Computed values

Mo diffusion along the Σ5 (210)[001] symmetric tilt grain boundary in fcc Ir was studied in RPBE (remark: the same calculation in r2SCAN missed its lab check), where its segregation energy relative to the most stable site in bulk Ir (negative = favourable) equals -0.08 eV.